Computed values

K2TaNbO6 (R3m, No. 160), +2.25% (0001) biaxial strain, out-of-plane dimension fixed | PBE (remark: doubtful) | mh* (harmonic average over directions): 1.718 m0